Simulation summary

crystal & case & method & remark & H-Cl distance at the transition state (a bond that the reaction forms) [Å] & P-O distance at the transition state (a bond that the reaction forms) [Å] & O-H distance at the transition state (a bond that the reaction breaks) [Å] & P-Cl distance at the transition state (a bond that the reaction breaks) [Å] & lower bound on the transition state's imaginary frequency [cm-1] \\
\hline
amorphous Al$_{2}$O$_{3}$ with 7.2 OH/nm² & reaction O-H* + PCl3 → O-PCl2* + HCl, 1.11 nm² supercell & r2SCAN+rVV10 & one patch of a glass that a learned potential made; other bonds change too; the slab has a lower form & 2.15 & 1.92 & 0.97 & 2.28 & 79 \\